Calculations on Ag5Te2Se (C2/c) with r²SCAN yield a ΔE_f of 0.0 eV atom⁻¹.
With HSE06, we obtain for CuAuSn (I4/mmm) (+3% biaxial strain in the (001) plane) a calculated E_gap of 0.0 eV.
With PBEsol, we obtain for RhCuAl4 (C2/m) a volume per atom of 14 Å3/atom.
With r²SCAN, we obtain for CeAg3Sb2 (P-3m1) a volume per atom of 23 Å3/atom.
With PET-MAD-S 1.6 (machine-learned potential), we obtain for ordered ZnS0.25Se0.5Te0.25 (I-42m, #121) a wavenumber of the lowest-lying optical phonon at the Brillouin zone centre (negative if imaginary) of 71.72 cm^-1.
With PBEsol, we obtain for Sn3Pd7 (C2/m, #12) (+3% biaxial strain parallel to (001), zero out-of-plane strain) a density of states within about 0.2 eV of the Fermi energy of 0.431 states/eV per atom, a ΔE vs. the undeformed cell of 30.08 meV atom⁻¹ and an average in-plane stress (tensile positive) of 9.056 GPa.
With HSE06, we obtain for TiMoGe2Si2 (F222) a Debye temperature from elastic constants of 575.9 K.
Calculations on ordered BaMgAl0.25Ga0.75 (I4mm, #107) (-1.5% strain applied along the [110] axis) with PET-OMat-S (machine-learned potential) yield a ΔE vs. the undeformed cell of 0.871 meV atom⁻¹ and a uniaxial normal stress (compression negative) of -0.585 GPa.
Calculations on W4VB6 (Cmmm) (on the lattice of Ta4VB6) with PBEsol yield a density of states within about 0.4 eV of the Fermi energy of 0.439 states/eV per atom.
With mBJ, we obtain for AlO (Imm2, #44) (in the GaO lattice) a directional harmonic mean hole mass ⟨1/m_h*⟩⁻¹ of 1.545 m_e.
With r²SCAN, we obtain for Mo2La2C3 (C2/m, #12) a ⟨d⟩ from the La site to its 5 NNs of 2.711 Å.
Calculations on AlIn3NP3 (Amm2, #38) with r²SCAN yield a bulk modulus B of 80 GPa.